crystal & space group & system & functional & remark & result \\
\hline
ferroelectric Pca2_1 Hf$_{0.5}$Zr$_{0.5}$O$_2$(001) film sandwiched between Ti-terminated TiN(111) electrodes under short-circuit conditions & - & 8 cation planes thick, ordered alloy, rock-salt TiN strained to fit the film, abrupt single-domain model, polarization counted from cubic fluorite, with Ta in place of all the outermost cations and 1/2 O added for each outermost cation at its top interface, at the bottom electrode & RPBE on r²SCAN+rVV10 geometries & the same calculation in r2SCAN+rVV10 missed its lab check; includes any change in the interface's bonding & electron barrier with polarization pointing away from the electrode minus that with it pointing toward the electrode 0.50 eV \\
tungsten & No. 223 & rhenium diffusion via vacancies, replacing tungsten, with a tungsten-site vacancy as its partner & optB86b-vdW on r²SCAN geometries & the same calculation in r2SCAN missed its lab check on differences between solutes & activation energy for diffusion including vacancy formation, thermal equilibrium vacancies 6.50 eV; activation energy of diffusion at a fixed vacancy concentration 2.89 eV \\
A-type lanthana & - & Hf$_{\mathrm{La}}$-O$_{\mathrm{i}}$, lowest-energy configuration for each charge state & DFT-r2SCAN & the supercell may bias an open shell's anisotropy; not checked against measurements & lowest principal value of the force dipole tensor at defect charge q = +2, Fermi level at the top of the valence band (positive when it dilates the crystal) -3.3 eV; median eigenvalue of P$_{ij}$ for q = +2 and E$_F$ = E$_v$ (positive = lattice expansion) 1.9 eV; maximum principal elastic dipole, charge +2, E$_F$ − E$_{VBM}$ = 0 (positive for expansion) 10.1 eV \\
non-crystalline In–Ga–Zn oxide with [In]:[Ga]:[Zn] = 2:1:2 & - & In atom (with a share of the trapped electrons; neighbours O at 2.12, 2.22 and 2.29 Å; nearest metal Ga at 2.73 Å; 1.62 Å from the defect) at an O vacancy holding one H (charge -1; as H on metal; the missing O was bonded to 2 In and 1 Ga; nearest metals Ga at 1.6 Å, In at 1.6 Å, In at 2.8 Å, Ga at 3.2 Å and Zn at 3.5 Å) & LAK on r²SCAN geometries & such values missed their lab check, which had only other elements; a learned potential made the glass; it may ionize in a larger cell; metals trap two of the electrons, and in HSE06 such forms are almost never as stable as charge +1 & QCC C_Q for In-115 -408 MHz; quadrupolar asymmetry parameter η$_Q$ 0.21 \\
Zr at the coincidence interface of Ir(111) with Ti-terminated TiN(111) & - & substituting on the most compressed Ir site, one solute atom per 1.02 nm², matched at 16:13 surface cells, rotated by 13.9°, TiN strained by 0.8% and 0.8% & DFT-r2SCAN & not checked against measurements; an idealized interface, with no sites tried inside the TiN & solute segregation energy, referenced to a substitutional site in bulk Ir (negative values favour segregation) 0.34 eV \\
the reaction Si2Cl6* → 2 SiCl3* on Co/Si-terminated CoSi(100) precovered with 1.9 (Cp) per nm² & - & 1.56 nm² cell & harmonic transition-state theory on rev-vdW-DF2 & this method missed its lab check on clean surfaces' barriers; the barrier may be far too high, as the path may not begin at the reactant's lowest pose; may be too fast, as any rise to the separated fragments isn't counted & log10(k$_1$/s⁻¹), forward step, T = 200 °C -2.3; log10(k$_1$/s⁻¹), forward step, T = 300 °C 0.3; log10(k$_1$/s⁻¹), forward step, T = 400 °C 2.2; decadic logarithm of the reactive sticking coefficient at 300 °C in the absence of blocking by the layer -1.0 \\
hydroxylated bixbyite In2O3(111), with 3.4 bridging OH per nm² & - & reaction O-In(acac)2* + H2O → O-In(OH)(acac)* + Hacac (co-reactant's ligand exchange; following O-H* + In(acac)3 → O-In(acac)2* + Hacac; the grafted In is bonded to one O and one OH of the surface), 1.78 nm² cell & rev-vdW-DF2//r²SCAN+rVV10 & not checked against measurements & ΔE$_{ads}$ before reaction (negative if bound) -1.11 eV; ΔE$_{rxn}$ from the separated reactants to the separated products 1.02 eV; overall reaction energy at the best site found, separated reactants to separated products 0.83 eV; energy of the adsorbed products relative to the separated reactants, before desorption -0.23 eV; desorption energy of the gaseous product 1.25 eV \\
Ca/Ta co-substituted HfO$_2$ (monoclinic, P21/c) with cation fractions of 6.25% and 12.5%, respectively & - & stress-free, Hf$_{26}$Ta$_4$Ca$_2$O$_{64}$ SQS supercell, one configuration & DFT (LDA) & - & average clamped static dielectric constant 18.1; lowest principal static κ at fixed strain 14.7; intermediate principal static κ at fixed strain 18.9; highest principal static relative permittivity at constant strain 20.9 \\
4H-silicon carbide & No. 186 & Na$_{\mathrm{C}}$, 4H, h-site C, charge +2, 1 unpaired electron, Na relaxed away from the site like an interstitial beside a vacancy, without free-carrier scattering, averaged over crystal directions & r²SCAN + T-matrix and Boltzmann transport & this method missed its lab check on dopants that give free carriers; the defect's scattering is probably a little low; leaves out scattering by the defect's spin or reorientation; may not be converged in the phonon mesh & lattice thermal conductivity (LTC) with 1 × 10^17 defects/cm^3 at T = 300 K 426 W/m-K; lattice thermal conductivity at 300 K for a defect concentration of 1 × 10¹⁸ cm⁻³ 405 W/m-K; lattice thermal conductivity κ$_l$ (300 K, 1e19 defects/cm³) 313 W/m-K; κ$_{ph}$ (T = 300 K, N$_{def}$ = 1 × 10²⁰ cm⁻³) 146 W/m-K \\
Th diffusion along the Σ9 (221)[1$\bar{1}$0] STGB in fcc Ir & - & - & DFT-PBEsol & the same calculation in r2SCAN missed its lab check & diffusion barrier of the Th_IrV_Ir pair along [1$\bar{1}$0] 3.45 eV; diffusion barrier of the Th_IrV_Ir pair along [11$\bar{4}$] 4.62 eV \\
monoclinic zirconium dioxide & - & N$_{\mathrm{O}}$-Sc$_{\mathrm{Zr}}$, charge -1, spin 1/2, on the O site with 4 Zr at a mean 2.21 Å, about C1 symmetry, nucleus: O with 3 Zr at 2.05 to 2.18 Å, 2.83 Å from the atom with the most spin & DFT-HSE06 & this charge is never the stable one & smallest-magnitude principal value of the ¹⁷O hyperfine tensor -2.48 MHz; ¹⁷O A-tensor eigenvalue of intermediate magnitude -2.59 MHz; principal component of A(¹⁷O) with the largest absolute value -16.9 MHz; core spin-polarisation contribution to A$_{iso}$(¹⁷O) 3.80 MHz \\
amorphous Ga-Zn oxide (Ga:Zn = 1:1) & - & O atom (neighbours Ga at 1.84 Å (which has 4 O), Ga at 1.93 Å (5 O), Zn at 2.02 Å (4 O); 2.47 Å from the defect) at an O vacancy with one H 2.4 Å away (charge -1; as H on metal; the missing O was bonded to 1 Ga and 2 Zn; the metals nearest to the vacant site are Ga at 1.4 Å, Zn at 1.6 Å, Zn at 1.7 Å, Ga at 3.3 Å and Ga at 3.4 Å) & LAK ΔSCF on r²SCAN geometries & not checked against measurements; a learned potential made the glass; metals trap two of the electrons; without the cell's charged background, about 0.2 eV higher per unit of positive charge & ΔE$_B$(O 1s) with respect to the pristine-film O average -0.77 eV \\
reaction Rh(acac)(cod)(g) + BH3(g) → Rh(s) + BH2OC(CH3)(CHC(CH3)(O))(g) + 19/20 CHCCHCHCCH(g) + 23/10 CH4(g) & - & acac: acetylacetonate, cod: 1,5-cyclooctadiene & CCSD(T) with measured sublimation enthalpies & - & ΔH$_{rxn}$(298 K) 0.63 eV \\
W4 supported on trimethylsilylated α-cristobalite SiO$_2$(101) with OSiMe3 and OH surface densities of 2.4 and 2.4 nm⁻², respectively & - & unreacted adsorbed state & HSE06+D3(BJ)//r²SCAN+rVV10 & the same calculation in r2SCAN+rVV10 missed its lab check; may include a change of the surface itself; an atom lies within the surface; rests on an intact structure that is metastable against reacting with the surface; the flat form isn't level & E$_{upright}$/heaped − E$_{flat}$ -0.74 eV \\
single O atom inserted into amorphous Cu$_{50}$Zr$_{50}$ & - & model-averaged, half filling of the ground-state site, ideal triplet O$_2$ gas & RPBE on rescaled r²SCAN geometries & not checked against measurements; a site's energy may be too low, if the glass itself settled; a most stable site has a host atom moved to another place, and a lower one may have been missed; a learned potential made the glass & log10 of the gas pressure in bar at 25 °C -158.1; log10 of the gas pressure in bar at 100 °C -124.5; log10 of the gas pressure in bar at 400 °C -65.1 \\
aluminum nitride & - & Zn$_{\mathrm{Al}}$, charge 0, spin 1/2, about C3v symmetry, nucleus: N with 3 Al at 1.90 Å and 1 Zn at 2.23 Å, with the most spin & PBEsol on HSE06 geometries & - & isotropic part of the nitrogen-14 hyperfine tensor 11.6 MHz; ¹⁴N dipolar HFCC A$_{dip}$ (A∥ = A$_{iso}$ + 2A_dip) 19.9 MHz; ¹⁴N nuclear quadrupole coupling constant 3.78 MHz; integrated spin magnetization in the atom's Voronoi volume 0.419 electrons \\